{"compound": "trigonal Hf2SnTe6", "space_group": "P-3m1", "system": "Bi at the Sn position, site fraction 1/4", "method": "PET-OMat-S (machine-learned potential)", "remark": "doubtful: it includes the strain energy of another functional's geometry", "substitution energy [eV]": 0.44}